AgF4La in No. 166 by PBEsol -> lowest zone-center optical phonon frequency (negative if imaginary) 43.74 cm⁻¹
HgZnSe2 in P3m1 by PBE -> lowest zone-center optical phonon frequency (negative if imaginary) 30.42 cm⁻¹